Calculated properties

With MACE-MPA-0 (machine-learned potential), we obtain for CaRuNiO6 in P312 a bulk modulus of 38 GPa.

Calculations on Ba2CuAg in R3m with r²SCAN+SOC yield a formation energy of -0.13 eV per atom.

With vdW-DF2, we obtain for Cs3SO4Cl in P-43m a bulk modulus of 27 GPa.

Calculations on Li2MgCdAs2 in P-4m2 with DD-RSH-CAM yield a calculated band gap of 1.69 eV.

With PBEsol, we obtain for InGa2Al2As5 in I-4m2 (uniaxially strained by +1.5% along [110]) (remark: without LO-TO splitting) a highest zone-center phonon of 370 cm⁻¹.

With PBEsol, we obtain for YScGe2O7 in C2 (remark: without LO-TO splitting) a highest zone-center phonon of 879 cm⁻¹.

With TASK, we obtain for zinc diarsenide (ZnAs2) in P-3m1 a density of states within about 0.2 eV of the Fermi level of 0.326 states/eV per atom and a mean Fermi velocity of 9.501 10⁵ m/s.

Calculations on CsScTe2 in R-3m with PBEsol (remark: doubtful) yield a static dielectric constant of 16.5.

With PET-OMAD-S (machine-learned potential), we obtain for TaInS2 in P-6m2 (-1.2% uniaxial strain along [0001]) a volume of 19.9 Å³ per atom.

Calculations on Ba2SH2 in P-3m1 with PET-OMAD-S (machine-learned potential) (remark: without LO-TO splitting) yield a highest zone-center phonon of 721 cm⁻¹.

Calculations on Cd7Se5Te2 in R3m with r2SCAN yield a volume of 30.6 Å³ per atom.

Calculations on Ca2NiPtGa in Imm2 with r2SCAN yield a longest distance from Ca to its first shell of neighbours of 3.558 Å.